First-principles data

Calculations on S_As near the Al2O3/As-terminated In0.5Ga0.5As(001) interface (distance from interface 1 4.0 Å, within In0.5Ga0.5As, upper (001) face ending in As and adjoining Al2O3) with HSE06 (remark: one site in one model; one charge is only metastable; this method missed its lab check) yield a +1/0 trap level above the In0.5Ga0.5As valence band edge of 0.95 eV, a +1/-1 trap level above the In0.5Ga0.5As valence band edge of 0.94 eV and a 0/-1 trap level above the In0.5Ga0.5As valence band edge of 0.93 eV.